Computed values

bare hexagonal La2O3(0001), Mo atom (in F5Mo; bonded to 5 F, and to O of the surface) of reacted MoF6 (split into F5MoO (with O from the slab, on La) and F (on La)), coverage 0.83 per nm² / HSE06 ΔSCF on r2SCAN+rVV10 geometries (remark: not checked against measurements; other products may be lower; a little less sure, as it converged slowly; less sure for a transition metal in a compound) / Mo 3d5/2 XPS peak shift in binding energy, referenced to Mo with 6 bonded F neighbours in MoF₆ vapour: -5.84 eV